DFT results

Task: estimate the hybrid DFT (HSE06) result for In<sub>4</sub>P<sub>2</sub>BiSb (P3m1).
Answer: G<sub>VRH</sub> 23.16 GPa, aggregate Young's modulus Y (VRH) 60.22 GPa, C<sub>11</sub> 81.95 GPa, C<sub>12</sub> 38.84 GPa, C<sub>13</sub> 26.69 GPa and C<sub>33</sub> 103.2 GPa

Q: What does PET-OMat-S (machine-learned potential) give for Hf<sub>3</sub>TaC<sub>4</sub> (Pmmm)?
A: The G<sub>VRH</sub> is 182.3 GPa, the aggregate Young's modulus Y (VRH) is 439.9 GPa, the Poisson's ratio from the Hill-averaged bulk and shear moduli is 0.206, the polycrystalline longitudinal elastic wave velocity v<sub>l</sub> is 6.144 km s⁻¹, the shear sound speed (polycrystalline) is 3.737 km s⁻¹ and the θ<sub>D</sub>^el is 534.6 K.